Computed values

At the GGA-PBE level, a neutral Ta vacancy in rock-salt TaC (Fm-3m) (32-atom cell, Ta-rich) (remark: doubtful: it includes the strain energy of another functional's geometry) shows a formation energy of 3.87 eV.

According to GGA-PBEsol, a neutral germanium-site vacancy (VGe) in a sheet of Ge1 Sc2 Se1 Te3 (pure-element reservoirs, 28-atom supercell) has a formation energy of 1.60 eV.

At the SevenNet-l3i5 (machine-learned potential) level, a neutral indium-site vacancy (VIn) (next to 4 P) in Al2 As1 In2 P3 (R3m) (pure-element reservoirs, 32-atom supercell) shows a formation energy of 3.07 eV.

According to LDA, a neutral nitrogen-site vacancy (VN) (next to 1 B) in Al1 B1 N2 (P3m1) (in-plane strain: -1% biaxial, plane: (0001), cell size: 36 atoms, μi = μi(pure element)) (remark: doubtful: it includes the strain energy of another functional's geometry) has a formation energy of 4.97 eV.

According to GGA-PBE, a neutral arsenic-site vacancy (VAs) in Al1 As1 (Cmc21) (-1% biaxial (10-10) strain, 32-atom supercell, Al-rich conditions) (remark: doubtful: it includes the strain energy of another functional's geometry) has a formation energy of 2.73 eV.

At the PET-OMat-S (machine-learned potential) level, a neutral antimony-site vacancy (VSb) (8-fold site) in Ca1 Sb2 (P21/m) (24-atom supercell, Sb-rich conditions) shows a formation energy of 0.73 eV.

At the PET-OMat-S (machine-learned potential) level, a neutral aluminum-on-phosphorus antisite (AlP) (site 2 of 6) in Al1 Ga4 In1 P6 (P3m1) (pure-element reservoirs, 36-atom supercell) shows a formation energy of 2.42 eV.

At the PBE+D3(BJ) level, a neutral nitrogen-site vacancy (VN) (site 1 of 8) in ordered Si0.5Ge2.5N4 (Pm) (pure-element reservoirs, 28-atom supercell) (remark: doubtful: it includes the strain energy of another functional's geometry) shows a formation energy of 3.50 eV.

At the r2SCAN+rVV10 level, a neutral germanium-on-silicon antisite (GeSi) (site 1 of 3) in ordered Ge0.125Si0.875 (R3) (32-atom supercell, Si-rich conditions) (remark: doubtful: it includes the strain energy of another functional's geometry) shows a formation energy of -1.44 eV.

At the r²SCAN level, a neutral aluminum-on-tungsten antisite (AlW) in Al1 C1 Nb1 W1 (P63mc) (pure-element reservoirs, 32-atom supercell) shows a formation energy of 0.62 eV.

According to MACE-MPA-0 (machine-learned potential), a neutral rubidium-site vacancy (VRb) (8-fold site) in O8 Rb3 Ta1 (I-42m) (pure-element reservoirs, 24-atom supercell) has a formation energy of 3.11 eV.

According to AM05, a neutral barium-site vacancy (VBa) in Ba1 O6 Pb1 S1 (F-43m) (pure-element reservoirs, 36-atom supercell) (remark: doubtful: it includes the strain energy of another functional's geometry) has a formation energy of 6.75 eV.